Formula  Symmetry  Case  Theory  Remark  Result
Li2Ba2ZrS5  C2/m  +0.5% biaxial strain in the (001) plane  DFT-r2SCAN  -  strain energy 0.371 meV per atom; mean in-plane normal stress in the tension-positive convention 0.504 GPa
Ru2AlSi2  P-3m1  -  DFT-r2SCAN  -  lowest zone-center optical phonon frequency (negative if imaginary) 133.8 cm-1
ordered Mg0.5Hg0.5O  R-3m  [0001] axis strained by +2.4%, remaining dimensions unchanged  DFT-PBEsol  doubtful: two programs disagree under PBEsol  calculated E_g (direct) 2.235 eV
Ru3Ni3Ge2Si  P-62m  -  SG4  -  electronic density of states near the Fermi level (within about 0.2 eV) 0.913 states/eV per atom